First-principles data

Crystal  Symmetry  Theory  Remark  Energy of mixing from VRuPt2 and VRuCo2 in the P4/mmm structure [meV/atom]
orthorhombic VRuCoPt  Pmmm  DFT-PBEsol  doubtful: the cell and its end members may not have kept one structure  -31.80